| compound | space group | functional | nearest neighbours (Li–O) [Å] | nearest neighbours (Pr–O) [Å] |
|---|---|---|---|---|
| LiPrO₂ | P2₁/c | r2SCAN | 1.90 | 2.40 |